First-principles data

Formula & Symmetry & Functional & Result \\
\hline
Ti$_2$CuGa$_3$ & Cm & r2SCAN meta-GGA & average Bader volume of Ti 11.4 Å3; average Bader volume of Cu 15.1 Å3; average Bader volume of Ga 17.1 Å3 \\
Nb$_2$Pd$_8$In & C2/m & r2SCAN meta-GGA & average Bader volume of Nb 12.9 Å3; average Bader volume of Pd 16.6 Å3; average Bader volume of In 15.4 Å3 \\